Computed values

When a (021) slab of SnTi7O16 in P21/m is calculated with PET-MAD, the adsorption energy of whole H2O by a learned potential, which relaxed the structures is -0.94 eV. When a (110) slab of BiRhLi2 in F-43m is calculated with PET-MAD, the adsorption energy of whole H2O by a learned potential, which relaxed the structures is -1.04 eV.